Within MACE-MPA-0 (machine-learned potential), Cd4TeSSe2 in P3m1, No. 156 (1/1 SL) is found to have an elastic modulus C44 of 11.84 GPa, a Poisson's ratio νH in the Hill approximation of 0.346, a longitudinal sound velocity vl (polycrystalline) of 3.333 km/s, a transverse sound velocity vt of the polycrystalline aggregate of 1.618 km/s and a Debye temperature from elastic wave velocities of 172.6 K.

Within Stillinger-Weber (force field), Hg4Se2TeS in P3m1, No. 156 (1/1 SL) is found to have an elastic modulus C44 of 16.50 GPa.